formula, symmetry, case, method, remark, result
ruthenium zirconium silicide Ru3ZrSi2, P-3m1, -, r2SCAN, -, density of states within about 0.4 eV of the Fermi level 0.177 states/eV per atom; shear modulus (Hill average) 106.1 GPa; Young's modulus (Hill average) 278.5 GPa; highest zone-centre vibration of the computed cell 287.1 cm⁻¹; energy of mixing from RuSi and RuZr in the Pm-3m structure -53.98 meV/atom; Poisson's ratio (Hill average) 0.312
BeZnSeTe, Pmm2, "ε_[001] = +1%, uniaxial", HSE06, -, computed band gap 2.3 eV
Si4Se5SO2, C2, -, r2SCAN, -, mean distance from S to its 2 nearest neighbours 2.143 Å; mean distance from Se to its 2 nearest neighbours 2.276 Å
magnesium zinc tungsten nitride MgZn2WN4, I-42m, -, PBEsol, -, elastic constant C33 189.7 GPa; elastic constant C44 81.29 GPa; Poisson's ratio (Hill average) 0.315; longitudinal speed of sound in a polycrystal 5.913 km/s; transverse speed of sound in a polycrystal 3.075 km/s; elastic Debye temperature 444.1 K
intermetallic Mn2Ni3Cu, P4/mmm, -, PBEsol, -, volume 11 Å³/atom
lead carbide Pb2C, I-4m2, -, optB86b-vdW, -, volume 25 Å³/atom
HgSn3Te3Se, Amm2, lattice fixed to that of PbSn3Te3Se, HISS, -, computed band gap 0.0 eV
Sr2Ag2AsPO8, Amm2, +1% uniaxial strain along [010], PBEsol, -, static dielectric constant 10
Cd2CuZnO4, P-42m, -, LDA+U, -, largest spin moment on one atom 0.633 μB
carbon disulfide, C2/c, -, rVV10, -, volume 25 Å³/atom
intermetallic NiPtCu8, P4/m, -0.8% (001) biaxial strain, r2SCAN, -, strain normal to the (001) plane 1.148 %
C3Si5, I-42m, -, r2SCAN, -, highest zone-centre vibration of the computed cell 734.0 cm⁻¹
Ta5Mo, Cmmm, -, EAM (force field), -, volume 18 Å³/atom
iron copper oxide FeCuO, P4/nmm, -, WC, not the ground state, magnetic moment 1.0 μB/atom
Pb3Ge2Si, P3m1, lattice fixed to that of Sn3Ge2Si, LDA, -, density of states within about 0.2 eV of the Fermi level 0.059 states/eV per atom
Ca3AuN, Pm-3m, -2.4% uniaxial strain along [001], PET-MAD-S 1.6 (machine-learned potential), -, "energy relative to the unstrained cell 4.091 meV/atom; uniaxial stress, positive in tension -2.478 GPa"
intermetallic Ca2Pt3Au3Al4, Cmmm, -, r2SCAN, doubtful, density of states within about 0.4 eV of the Fermi level 0.421 states/eV per atom
BaCoAsO6, P312, -, MACE-MPA-0+D3(BJ) (machine-learned potential), -, volume 14 Å³/atom
radium gold indium oxide Ra2AuInO4, P4/mmm, "+1.5% (110) biaxial strain, out-of-plane dimension fixed", HSE06, -, computed band gap 2.5 eV
Ag2PSe4, I-42m, -, PBEsol, doubtful: it relaxed to a cell whose proportions differ from the given one's by over 8%, density of states within about 0.2 eV of the Fermi level 0.657 states/eV per atom; elastic constant C11 30.32 GPa; elastic constant C12 31.63 GPa; elastic constant C13 28.20 GPa; elastic constant C33 32.00 GPa; elastic constant C44 2.93 GPa
Be2PN3, Cmc21, -, sX-LDA, -, computed band gap 6.1 eV
Rb3K3OSe2, Fmm2, lattice fixed to that of Rb3K3OTe2, r2SCAN, -, lowest optical phonon at the zone centre (negative if imaginary) -46.21 cm⁻¹; mean electronic relative permittivity 3.664; long-wavelength refractive index (mean over directions) 1.914
gallium monoxide, Immm, +3% (001) biaxial strain, GFN1-xTB (tight binding), doubtful: it relaxed to a cell whose proportions differ from the given one's by over 8%, "energy relative to the unstrained cell 12.62 meV/atom; mean in-plane stress, positive in tension 4.499 GPa"
ordered Si0.75Ge0.25C, P-43m, -, PET-OMAD-S (machine-learned potential), -, longitudinal speed of sound in a polycrystal 10.34 km/s; transverse speed of sound in a polycrystal 6.447 km/s; elastic Debye temperature 959.5 K
CaLa2AgAl3Ge2, Amm2, -, PBEsol, -, bulk modulus 70 GPa
CdZn3O4, P-4m2, -, BLYP, -, bulk modulus 116 GPa
scandium cadmium oxide Sc2CdO4, R3m, -, AM05+U, -, mean electronic relative permittivity 4.732; long-wavelength refractive index (mean over directions) 2.175; birefringence (extraordinary less ordinary index) 0.022
Ga3AlN3As, P3m1, -, PBEsol, -, volume 13 Å³/atom
cesium yttrium sulfide CsYS2, R-3m, -, r2SCAN, -, volume 29 Å³/atom
Ni4SiAs3, P-6m2, -, HSE12s+SOC, -, computed band gap 0.0 eV
ordered Ga0.75Al0.25N, R3m, "ε_[11-20] = +1.6%, uniaxial", HSEsol+SOC, -, lowest optical phonon at the zone centre (negative if imaginary) 107.4 cm⁻¹
LaLuTa2O8, C2, -, r2SCAN, without LO-TO splitting, highest zone-center phonon 815 cm-1